Computed values

bulk ZnSe (F-43m) in which 1.56% of the selenium sites are occupied by chlorine (impurity density 3.4×10²⁰ cm⁻³), periodic dopants in charge state q = 0, undoped lattice parameters from r2SCAN, w/o SOC
functional: r²SCAN
remark: not checked against measurements
impurity potential seen by electrons 0.94 eV from EC at a crystal momentum transfer of 0.48 Å⁻¹ (rms matrix element × V_cell): 97 eV Å³

antipolar orthorhombic Pbca HfO2 with an yttrium cation fraction of 6.25% and a compensating oxygen-vacancy concentration of 1.56% of O sites, Hf30Y2O63 SQS supercell, one configuration, matched to the polar phase's (001) plane at -3% biaxial strain, own lowest-energy orientation
functional: r2SCAN+rVV10
average QTAIM atomic charge of Y: 2.25 e
average QTAIM atomic charge of Hf: 2.72 e
average QTAIM atomic charge of O: -1.37 e

pentatitanium trisilicide (Ti5Si3) in No. 193, V_Si–He complex
functional: r2SCAN+rVV10 on rescaled r2SCAN geometries
remark: not checked against measurements
log₁₀ cv for 50% He trapping at 100 °C (cv in vacancies per host atom): -14.0
log₁₀ cv for 50% He trapping at 400 °C (cv in vacancies per host atom): -8.2
log₁₀ cv for 50% He trapping at 800 °C (cv in vacancies per host atom): -5.5

heterostructure of Al2O3 on 4H-SiC with (0001) substrate orientation, Al atom (bonded to 1 O at 1.79 Å, 1 C at 1.99 Å and 2 Al at 2.57 to 2.59 Å; 1.2 Å from the defect's centre; 1.2 Å into the amorphous Al2O3 from the interface at the C face (000-1) of 4H-SiC) at an O vacancy (charge -1; spin moment 1 μB; 1.8 Å into the amorphous Al2O3 from the interface at the C face (000-1) of 4H-SiC) in a stack
functional: PBEsol ΔSCF on HSE06 geometries
remark: atoms' shifts narrowly missed their lab check; one small model of the interface; the mean of any spin-split line; the frozen core made Al's shifts 12% off in test molecules
Al 2p chemical shift relative to the same atom in the absence of the defect: -1.75 eV

amorphous In-Ga oxide (In:Ga = 2:1), O atom (bonded to 2 In and 2 Ga; 2.81 Å from the defect) at an O vacancy holding one H (charge -1; as H on metal; the missing O was bonded to 2 In and 2 Ga; nearest metals In at 1.6 Å, In at 2.0 Å, Ga at 2.2 Å, Ga at 3.0 Å and Ga at 3.3 Å)
functional: HSE06 on r2SCAN geometries
remark: such values missed their lab check; a learned potential made the glass; it may ionize in a larger cell; metals trap two of the electrons, and in HSE06 such forms are almost never as stable as charge +1; includes a lasting rearrangement of the glass
¹⁷O quadrupole coupling constant (C_Q): 2.19 MHz

hydroxylated α-Al2O3(0001) (15.3 bridging OH nm⁻²), reaction O-H* + SiHMe3 → O-SiMe3* + H2 (first ligand exchange), simulation box cross-sectional area: 1.37 nm2
functional: HSE06-D3(BJ)//r2SCAN+rVV10
slab ε_LUMO referenced to the vacuum level (after the step, any evolved gas removed): -0.71 eV

amorphous indium gallium zinc oxide with an atomic ratio of In:Ga:Zn = 1:2:1, Ga atom (bonded to 5 O; to 6 O without the defect; 2.77 Å from the defect) at interstitial H (charge +1; as a hydroxyl; nearest metals Ga at 2.4 Å, Ga at 2.8 Å, Ga at 2.8 Å, Zn at 2.8 Å and Ga at 2.9 Å)
functional: HSE06 on r2SCAN geometries
remark: such values missed their lab check; a learned potential made the glass; includes a lasting rearrangement of the glass
⁷¹Ga QCC (C_Q): 16.0 MHz

In2O3 in the amorphous state, O atom (bonded to 4 In; 3.42 Å from the defect) at interstitial H (charge +1; as a hydroxyl; nearest metals In at 2.6 Å, In at 2.6 Å, In at 2.6 Å, In at 2.7 Å and In at 2.8 Å)
functional: HSE06 on r2SCAN geometries
remark: such values missed their lab check; a learned potential made the glass
¹⁷O quadrupole coupling constant (C_Q): 1.36 MHz

reaction AlH2(N(CH3)3)* → AlH2* + N(CH3)3* on Al-terminated D023-ZrAl3(110)
functional: harmonic transition-state theory on r2SCAN+rVV10//rev-vdW-DF2
remark: the same calculation in rev-vdW-DF2 missed its lab check on barriers
base-10 logarithm of the forward reaction rate constant in s⁻¹ at 200 °C: 5.3
base-10 logarithm of the forward reaction rate constant in s⁻¹ at 300 °C: 6.7
base-10 logarithm of the forward reaction rate constant in s⁻¹ at 400 °C: 7.7
log₁₀(k_−1/s⁻¹), reverse step, per site with θ = 1 for each reacting adsorbate, T = 300 °C: 7.0

vacuum-separated HfO2 (210) slab containing 8 cation planes and constructed from the antipolar orthorhombic structure (space group Pbca), reference cell for hkl: 10.0 × 5.2 × 5.0 Å, adsorbate loading per face: 3 H2O per 73 Å²
functional: LDA on r2SCAN+rVV10 geometries
remark: not checked against measurements
relative energy ΔE taking the bulk m-phase (P21/c) and isolated H2O at 0 K as zero: 161.4 meV per cation
E_rel of the parent crystal (reference: bulk monoclinic P21/c): 28.9 meV per cation

decomposition of surface-bound CH2NCHCH to surface-bound CHCHN and CH2 on aluminum-terminated Ni2Al3(10-11)
functional: optB88-vdW//rev-vdW-DF2
remark: not checked against measurements
ΔE_rxn (species adsorbed separately): -0.86 eV

the gas-phase dissociative ionization e⁻ + La(OAc)3 → La(OAc)2 + OAc⁺ (rearranged) + 2 e⁻
functional: ωB97M-V//ωB97X-D3(BJ)
remark: not checked against measurements
thermodynamic threshold energy at 0 K: 13.72 eV

gas-phase abstraction Ru(cymene)(chd) + OH → Ru(cyclo[CH2CHCHCHCHCH])(cymene) + H2O, chd: 1,3-cyclohexadiene, cymene: p-cymene
functional: ωB97X-D3(BJ)
Hirshfeld partial charge on the Ru atom of the first product: 0.29 e
length of the newly formed O–H bond in the second product: 0.96 Å
Mayer bond order (MBO) of the newly formed O–H bond in the second product: 1.00
Hirshfeld charge on O in the second product: -0.33 e

amorphous indium zinc oxide with an atomic In:Zn ratio of 1:5, O atom (neighbours Zn at 1.96 Å (which has 4 O), Zn at 2.01 Å (5 O), Zn at 2.06 Å (5 O), In at 2.11 Å (4 O); 2.49 Å from the defect) at interstitial H (charge -1; as H on metal; nearest metals Zn at 1.7 Å, In at 1.9 Å, Zn at 2.7 Å, Zn at 2.8 Å and Zn at 3.0 Å)
functional: LAK on r2SCAN geometries
remark: such values missed their lab check; a learned potential made the glass; usually not the lowest form at this charge; includes a lasting rearrangement of the glass
¹⁷O quadrupole coupling constant (C_Q): 3.49 MHz
EFG asymmetry parameter η: 0.69

reaction Al(CH3)2Cl* → Al(CH3)2* + Cl* on Al-terminated Al3Ti(110) precovered with 10.0 Cl per nm², slab area 1.4 × 10⁻¹⁴ cm² per cell
functional: harmonic transition-state theory on optB88-vdW//rev-vdW-DF2
remark: the same calculation in rev-vdW-DF2 missed its lab check on clean surfaces' barriers; the surface itself rearranges; counts from the reactant's rearranged layer; may include a further rebuilding of the surface; may be too fast, as any rise to the separated fragments isn't counted
log10 of the reactive sticking probability at 300 °C, assuming no blocking by the layer: -30.3

Ge(100)-(2×1) with the dangling bond of every dimer atom saturated by one Cl, Ru atom (in O4Ru; bonded to 4 O) of reacted RuO4 (inserted into a surface bond), at a coverage of 0.78/nm²
functional: HSE06 ΔSCF on r2SCAN+rVV10 geometries
remark: not checked against measurements; other products may be lower; less sure, as electrons probably drifted into a level that the hole pulls down; less sure for a transition metal in a compound
XPS chemical shift of Ru 3d5/2 vs. Ru bonded to 4 O in RuO4(g): -7.45 eV

R3m-phase InGaZnO4 doped on the Zn site at P/(P + Zn) = 11.1 at.% (1.4×10²¹ P atoms/cm³), ordered uncharged dopants of point symmetry m, crystal with separate gallium and zinc layers, r2SCAN-optimized lattice of the undoped material, spin-orbit effects ignored
functional: TASK on r2SCAN geometries
remark: the same calculation in HSE06 missed its lab check; the host is distorted throughout the cell; another form is close in energy, and other methods may prefer it
optical effective mass for E ∥ c (pure host, rigid bands, equal electron count): 0.557 m_e
Drude effective mass transverse to the c axis of the dopant-free host with the same number of electrons in rigid bands: 0.444 m_e

the aqueous cleavage of the Hf-N bond of HfF3-NH2 (a cluster model of the oxidised surface of a nitride of Hf) by HF2⁻, 3 further explicit waters, etchant at 1 mol/L, a path on which the metal first binds the new group
functional: ωB97M-V/SMD//B3LYP-D4
remark: this method missed its lab check; the metal has fewer neighbors than in many solids, so may react far more easily than its film; the metal may hold too few waters; ωB97M-V's barriers on metals are below measured ones
gas-phase electronic contribution to ΔG‡ at 25 °C: 77.6 kJ mol⁻¹
implicit solvation contribution to the free energy barrier at 25 °C: -34.5 kJ mol⁻¹
ΔZPE‡ at 25 °C: -1.4 kJ mol⁻¹
thermal enthalpy contribution to ΔG‡ at 25 °C: -2.5 kJ mol⁻¹
-TΔS term in the Gibbs free energy barrier at 25 °C: 5.9 kJ mol⁻¹

AlHF2 adspecies on the Al termination of NiAl(100)
functional: rev-vdW-DF2
remark: this method missed its lab check on binding energies
harmonic free energy of adsorption at 10 Pa and 200 °C: -1.20 eV
harmonic free energy of adsorption at 10 Pa and 300 °C: -0.94 eV
harmonic free energy of adsorption at 10 Pa and 400 °C: -0.68 eV

4H-SiC in P63mc, P on Si's site next to a vacancy of Si, on the hexagonal site of Si and the quasi-cubic site of Si, net spin 1 μB at charge -2 and 0 μB at charge -3
functional: r²SCAN
remark: such values missed their lab check
lattice relaxation energy in charge state -2, starting from the relaxed structure of charge state -3: 0.28 eV
Huang–Rhys factor S for relaxation in charge state -2 from the geometry of charge state -3: 3.6
1D effective phonon energy ħΩ, charge -2, -2/-3 CCD: 65 meV
lattice relaxation energy in charge state -3, starting from the relaxed structure of charge state -2: 0.35 eV
Huang–Rhys factor S for relaxation in charge state -3 from the geometry of charge state -2: 4.3
1D effective phonon energy ħΩ, charge -3, -2/-3 CCD: 73 meV

Pt(111) with adsorbed CH3CHCH2
functional: rev-vdW-DF2
remark: this method missed its lab check
chemisorption or physisorption energy (negative if bound): -1.50 eV
ΔEf [CH4(g)/H2(g) reference]: 1.34 eV

amorphous indium gallium zinc oxide with an atomic ratio of In:Ga:Zn = 2:1:2, O atom (bonded to 3 In; 2.81 Å from the defect) at an O vacancy (charge 0; the missing O was bonded to 1 In, 1 Ga and 1 Zn; nearest metals Ga at 1.6 Å, In at 1.6 Å, Zn at 2.0 Å, In at 3.3 Å and Zn at 3.4 Å)
functional: LAK on r2SCAN geometries
remark: such values missed their lab check; a learned potential made the glass
¹⁷O quadrupole coupling constant (C_Q): 4.76 MHz

indium gallium zinc oxide (InGaZnO4) in No. 10, Li–Sn defect pair (Li_Zn–Sn_In), cation-ordered structure, In site coordinated by 6 O, average distance 2.19 Å, total magnetic moment 2 μB for q = +2 and 1 μB for q = +1
functional: HISS + one-dimensional multiphonon theory with HSE06 coupling
remark: the pair isn't bound at some charges; such values missed their lab check badly, and real capture can be far faster
direct NMP hole capture cross section, 300 K, charge state +1: 4.9e-20 cm²

surface reaction CH3OH_ads → CH3_ads + OH_ads on Ir(111) with a Cl precoverage of 7.8 × 10¹⁴ atoms/cm², slab area 1.03 × 10⁻¹⁴ cm² per cell
functional: r2SCAN+rVV10//rev-vdW-DF2
remark: the same calculation in rev-vdW-DF2 missed its lab check on clean surfaces' barriers; the search may have missed a lower arrangement of the layer; a lower path, on which other bonds change too, may exist
Ea,app (from the gas-phase reactant): 2.07 eV
transition-state destabilisation relative to the clean surface, both energies referenced to the gas (positive = less stable): 0.65 eV

ordered In0.75Al0.25As in No. 215, Pb on the Al site (Pb_Al), ordered alloy, chemical potentials referenced to the elemental phases
functional: r2SCAN+rVV10 with HSE06 band edges
remark: not checked against measurements
ΔHf (EF = E_VBM + Eg/2): 1.50 eV
lowest-formation-energy charge state at midgap: 1 e

wurtzite InN in P63mc, Sc on In's site
functional: DD-RSH-CAM
remark: this method missed its lab check
only stable charge state: 0.00 e

Ge vacancy near the SiO2/Ge(001) interface, 3.4 Å from interface 1 into the Ge, bonded to 4 Ge atoms
functional: HISS
remark: one site in one model; one charge is only metastable; not converged with the cell's size; the same calculation in HSE06 missed its lab check
Fermi energy relative to the Ge VBM at which charge states -2 and -3 are equally stable: 0.97 eV
Fermi energy relative to the Ge VBM at which charge states -3 and -4 are equally stable: 1.32 eV

diamond (carbon), vacancy–vacancy defect pair (v_C–v_C), spin state with total moment 1 μB for defect charge -1 and 0 μB for defect charge -2
functional: DD-r2SCAN
remark: the spin is unsure; may be a broken-symmetry spin state; such values missed their lab check
lattice relaxation energy in charge state -1, starting from the relaxed structure of charge state -2: 0.10 eV
Huang–Rhys factor S for relaxation in charge state -1 from the geometry of charge state -2: 1.2
1D effective phonon energy ħΩ, charge -1, -1/-2 CCD: 84 meV
lattice relaxation energy in charge state -2, starting from the relaxed structure of charge state -1: 0.09 eV
Huang–Rhys factor S for relaxation in charge state -2 from the geometry of charge state -1: 1.1
1D effective phonon energy ħΩ, charge -2, -1/-2 CCD: 81 meV

clean Ni(111) surface, surface Ni atom (bonded to 9 Ni, and to Co of the adsorbate; 0.1 Å below the adsorbate-free surface's top heavy atom) beside the adsorbed product of the step CoCp(CO)2 → Co(C5H5)(CO)* + CO*, at a coverage of 1.20/nm²
functional: RPBE ΔSCF on r2SCAN+rVV10 geometries
remark: its lab check passed, but had no case like this; its calibration, in a metal, may not carry over; the product may have lower forms; about the mean of a spin-split line
Ni 2p3/2 core-level binding energy relative to EF (calibrated against one experimental peak): 852.08 eV

Sc-doped polar orthorhombic HfO2 (Pca2₁) with Sc on 12.5% of cation sites and charge-compensating vacancies on 3.12% of O sites, Hf28Sc4O62 SQS (one configuration), (111) film strained biaxially by +2%, collective polarization reversal, o-t-o path
functional: HSE06 on r2SCAN+rVV10 geometries
remark: the tetragonal structure is distorted
calculated band-gap energy (at the transition state): 5.71 eV

α-cristobalite SiO2(101) with 4.9 Si-H groups per nm², Cl atom (bonded to Al; one of 3 alike) of intact adsorbed AlCl3, at a coverage of 0.61/nm²
functional: HSE06 ΔSCF on r2SCAN+rVV10 geometries
remark: not checked against measurements
Cl 2p3/2 binding energy minus that of Cl bonded to Al in gaseous AlCl3: -2.05 eV

protonolysis reaction MoO(OH)2Cl2(g) + H2O(g) → MoO(OH)3Cl(g) + HCl(g)
functional: ωB97X-D3(BJ)
first reactant's reacting Mo–Cl bond length: 2.38 Å
MBO of the reacting Mo–Cl bond in reactant 1: 0.87
Hirshfeld charge of Mo in the first reactant: 0.92 e
separation between the H and O atoms of the second reactant's reacting bond: 0.96 Å
Mayer bond order of the reacting H-O bond in the second reactant: 1.00